With SevenNet-l3i5+D3(BJ) (machine-learned potential), we obtain for RbGdSeS [P2/m] a formation enthalpy of -1.9 eV atom⁻¹.
Calculations on WCo7 [Fm-3m] with DFT (r2SCAN) yield a density of electronic states g(E) within roughly 0.2 eV on either side of the Fermi level of 0.901 states/eV per atom, a spin polarization P close to the Fermi level of -52.94 % and a maximum spin magnetic moment on a single atom of 2.128 μB.